DFT results

Task: estimate the ωB97M-V//ωB97X-D3(BJ) result for dissociative electron capture by gaseous ZrCl(NH2) to give Zr(NH2)⁻ and atomic chlorine (remark: not checked against measurements; a ground state's spin is unsure).
Answer: thermochemical threshold at 0 K 4.70 eV

Task: estimate the PBE0-D3(BJ)/SMD//B3LYP-D4 result for the aqueous cleavage of the Si-O bond of Si(OH)2(O⁻)-OSiH3 (a cluster model of SiO2 in an alkali) by HF2⁻ (3 further explicit waters, etchant at 1 mol/L, associative path) (remark: this method missed its lab check; the change with temperature is unreliable; continuum solvation is poor at so high a charge).
Answer: common logarithm of the transition-state theory (TST) rate per bond per second in 1 molar etchant at 80 °C 3.3

Task: estimate the PBE0-D3(BJ)/SMD//B3LYP-D4 with 12 explicit outer waters result for [Cu(H2O)6]²⁺ + C3H5O3⁻ = [Cu(C3H5O3)(H2O)4]⁺ + 2 H2O (aqueous) (ligand, in any protonation state: L-lactate) (remark: the same calculation in ωB97M-V/SMD missed its lab check; the method's mean absolute error on like measurements is 2.2 log units).
Answer: log K for binding at 25 °C 5.3

Q: What does CCSD(T) with measured sublimation enthalpies and rev-vdW-DF2's formation energy of the solid give for the reaction Ni(Me-amd)2(g) + 3 SiH2Cl2(g) → NiSi(s) + 2 CH3NC(CH3)NCH2(g) + 2 SiHCl3(g) + 3 H2(g) (Me-amd: N,N'-dimethylacetamidinate)?
A: The reaction enthalpy ΔH at T = 298 K is 0.47 eV.

Task: estimate the r2SCAN meta-GGA result for nitrogen substituting for oxygen in amorphous indium gallium zinc oxide (In:Ga:Zn = 1:1:4) (at an O site originally bonded to Ga at 1.82 Å, Zn at 1.89 Å, Zn at 1.92 Å) (remark: a learned potential made the glass; not checked against measurements, and a related check on crystals missed; a single hole may be bound too weakly; one site in one model; in a larger cell the conduction band may take its electrons; the holes would rather be in the valence band).
Answer: correlation energy U 1.96 eV

Q: What does rev-vdW-DF2 give for the band of the Si-H stretch of SiH bonded to three Si (2 modes per cell) at the reacting site after the step N-H* + MoO2Cl2 → N-MoO2Cl* + HCl on Si(100)-(2×1) with coadsorbed NH2 and H (one pair per dimer, all NH2 along one edge of the dimer row) (1.2 nm² cell) (remark: not checked against measurements; the product may have lower forms)?
A: The absolute IR intensity A per cell (E-field perpendicular to the surface) is 18 km/mol.

Task: estimate the HSE06-D3(BJ)//r²SCAN+rVV10 result for the etch reaction HfF4(s) + 4 HI(g) → HfI4(g) + 4 HF(g) of solid HfF4 [C2/c] (remark: only r2SCAN+rVV10 has a lab check's verdict).
Answer: overall reaction energy per atom removed 3.21 eV

Task: estimate the LAK on r²SCAN geometries result for an O atom (bonded to 3 In and 1 Zn; 3.20 Å from the defect) at an O vacancy holding two H (charge +2; as one H on metal and a hydroxyl; the missing O was bonded to 2 In and 1 Zn; nearest metals In at 2.0 Å, In at 2.1 Å, Zn at 2.3 Å, In at 3.2 Å and Zn at 3.3 Å) in In-Ga-Zn oxide (amorphous, 5:1:3 metal atomic ratio) (remark: such values missed their lab check; a learned potential made the glass).
Answer: ¹⁷O quadrupole coupling C_Q (eQV_zz/h) 3.09 MHz

Task: estimate the HISS result for fluorine interstitial (F_i) in a-In-Ga-Zn-O with In:Ga:Zn = 1:1:2 (at a site where it rests at charge -1 as a fluoride ion, with F bonded to Zn at 1.98 Å, Zn at 2.04 Å, In at 2.46 Å, Fermi level at the conduction band minimum, against ½F2) (remark: a learned potential made the glass; not checked against measurements; one site in one model).
Answer: formation energy of the defect in the -1 charge state -4.24 eV

Q: What does optB88-vdW//rev-vdW-DF2 give for H2 adsorbed on Ru(0001) precovered with 1.3 cymene per nm² (1.59 nm² cell, cymene: p-cymene) (remark: the same calculation in rev-vdW-DF2 missed its lab check on clean surfaces; an adsorbed state may be short-lived; it may split as it lands; the clean surface's cell may differ in width)?
A: The ΔΔE_ads vs. clean surface (positive = weaker binding) is 0.10 eV.

Task: estimate the transition-state theory on r²SCAN+rVV10 result for the reaction O-[C3H9Si]* + Hf(NMe2)4 → O-Hf(NMe2)3* + [C3H9Si]NMe2 (Hf(NMe2)4 = tetrakis(dimethylamido)hafnium) at a full inhibitor layer of (dimethylamino)trimethylsilane (bound by SiMe3(NMe2) + H* → SiC3H9* + C2H7N; 2.5 per nm²), less one molecule per cell, on a-HfO2 (6.7 OH/nm²) (1.19 nm² cell, gas at 10 Pa) (remark: not checked against measurements; from a constrained structure, not a true saddle; one patch of a glass that a learned potential made; other bonds change too; with estimated vibrations).
Answer: log10 of the attempt frequency for reaction from the adsorbed state in s⁻¹ at 250 °C 7.5 and decadic logarithm of the rate coefficient in s⁻¹ for reaction out of the adsorbed state at 250 °C -7.6

Task: estimate the ωB97M-V//r²SCAN+rVV10 result for the etch step (*O)2Si(OH)2 + HI(g) → (*O)2SiI(OH) + H2O(g) (HI replacing OH) on hydroxylated α-quartz SiO2(0001) surface with a geminal silanol density of 9.7 OH/nm² (1.44 nm² cell) (remark: not checked against measurements).
Answer: adsorption energy of the unreacted molecule (negative = exothermic) -0.25 eV, reaction energy from the separated reactants to the separated products 0.73 eV, energy of the adsorbed product state with respect to the separated reactants 0.28 eV and desorption energy of the gaseous reaction product 0.45 eV

Q: What does LAK on r²SCAN geometries give for a Zn atom (bonded to 4 O; 3.63 Å from the defect) at an O vacancy holding one H (charge -1; as H on metal; the missing O was bonded to 2 In and 2 Zn; nearest metals Zn at 1.9 Å, Zn at 2.0 Å, In at 2.2 Å, In at 2.4 Å and Zn at 3.3 Å) in amorphous oxide of In and Zn in the atomic ratio 1:2 (remark: such values missed their lab check; a learned potential made the glass; it may ionize in a larger cell; metals trap two of the electrons, and in HSE06 such forms are almost never as stable as charge +1)?
A: The C_Q(⁶⁷Zn) is 22.0 MHz.

Q: What does r²SCAN+rVV10 give for a perovskite cell of 4 SrTiO3 units with co-substitution of 1 Sr by Na and 1 O by F (lowest arrangement found, stress-free, space group Cm) (remark: not checked against measurements)?
A: The effective coordination number (ECN) of sodium is 10.3, the largest Na displacement magnitude u_max from ideal positions is 0.12 Å, the average Ti–ligand bond length is 1.932 Å, the shortest Ti–ligand distance is 1.853 Å, the effective coordination number (ECN) of titanium is 5.6 and the largest Ti displacement magnitude u_max from ideal positions is 0.17 Å.

Q: What does HSE06 on r²SCAN+rVV10 geometries give for lanthanum- and gadolinium-doped Pca2_1 ZrO2 with the two dopants on 3.12% and 3.12% of the cation sites respectively and 1.56% of the O sites vacant for charge compensation (stress-free, one quasi-random Zr30LaGdO63 cell, lowest unconstrained path found for polarization reversal in 32 formula units) (remark: not checked against measurements)?
A: The polarisation switching barrier is 28.8 meV per formula unit.

Q: What does r²SCAN on r²SCAN+rVV10 geometries give for one NO molecule in hydrogenated amorphous silicon carbonitride (SiCN:H) with 21% H (modelled as Si46N32C26H28) (at one cell's lowest site, centred 2.15 Å from the nearest atom of the undisturbed glass, closest contact N to H 2.45 Å) (remark: not checked against measurements; the glass is a bond-switching model; bonds of the glass change; the search can miss sites where the gas takes an electron or reacts; for the intact gas, which may also react with the glass)?
A: The solution energy (relative to the free gas, negative if bound) is -0.11 eV.

Q: What does r²SCAN ΔSCF give for a Ti atom (bonded to 5 N at 1.96 to 2.16 Å and 1 O at 2.16 Å; bonded to the added O; 2.2 Å into the electrode from the electrode's outer plane) at O on N's site (4.3 Å into the electrode from the electrode's outer plane) in a stack of monoclinic ZrO2(010) between TiN(001) electrodes with 5.5 more O per nm² (remark: atoms' shifts narrowly missed their lab check; one small model of the interface)?
A: The Ti 2p BE shift vs. the same atom without the defect is 0.11 eV.

Task: estimate the HSE06-D3//r²SCAN+rVV10 result for hexafluorobutadiene adsorbed on fluorinated wurtzite ZnO(10-10), with 11.9 F per nm² (coverage 0.75 per nm², intact) (remark: not checked against measurements; the surface is metastable, as it has a lower form; a bond of the surface opens).
Answer: E_ads (negative for stable adsorption) -0.54 eV

Task: estimate the transition-state theory with Eckart tunneling on ωB97M-V//ωB97X-D3(BJ) result for the gas-phase ligand exchange Rh(acac)(cod) + SiH2Cl2 → Rh(cod)Cl + SiH2ClOC(CH3)(CHC(CH3)(O)) (acac: acetylacetonate, cod: 1,5-cyclooctadiene) (remark: not checked against measurements).
Answer: log10 per-collision reaction probability (HPL, 100 °C) -13.2, log10 per-collision reaction probability (HPL, 200 °C) -11.7, log10 per-collision reaction probability (HPL, 300 °C) -10.8 and log10 per-collision reaction probability (HPL, 400 °C) -10.1

Q: What does ωB97M-V//ωB97X-D3(BJ) give for gaseous Cu(NEt2) (name: (diethylamido)copper) (remark: not checked against measurements)?
A: The ionisation energy (vertical) is 6.78 eV, the adiabatic ionization energy (AIE) is 6.53 eV, the vertical electron affinity (VEA) is 0.64 eV, the electron affinity (adiabatic) is 0.75 eV and the vertical electron detachment energy of the anion is 0.84 eV.

Q: What does ωB97X-D3(BJ) give for gaseous SiHI⁺ (doublet, cation of: iodosilylene)?
A: The Hirshfeld atomic charge of Si is 0.62 e, the Hirshfeld atomic charge of H is 0.03 e, the Hirshfeld atomic charge of I is 0.34 e, the unpaired spin population on silicon from Hirshfeld analysis is 0.67, the unpaired spin population on hydrogen from Hirshfeld analysis is 0.12 and the unpaired spin population on iodine from Hirshfeld analysis is 0.21.

Q: What does r²SCAN+rVV10 give for the reaction Ga-O + HF → Ga-F + H-O of one molecule with one Ga-O bond in a-InGaZnO4 (at one 1.84 Å bond picked for a low transition state, with the attacked Ga bonded to 4 O, and the leaving O to 3 Ga at angles of 114° and 152° to the bond, before the molecule comes) (remark: a learned potential made the glass)?
A: The Bader charge on the attacked Ga atom is 1.89 e and the net atomic charge of the leaving O from Bader analysis is -1.32 e.

Q: What does B2GP-PLYP-D3(BJ)//ωB97X-D3(BJ) give for the electron-induced dipolar dissociation of gaseous BCl2(OH) into Cl⁻ and BCl(OH)⁺ (remark: not checked against measurements)?
A: The thermochemical threshold at 0 K is 8.58 eV.

Task: estimate the r2SCAN meta-GGA result for Tc on Ga's site in CuAu-I ordered InGaAs2 [P-4m2] (net spin 1 μB at charge +1 and 0 μB at charge 0) (remark: this method missed its lab check).
Answer: (+/0) donor level above the valence band 0.19 eV and (+/0) donor level below the conduction band 0.11 eV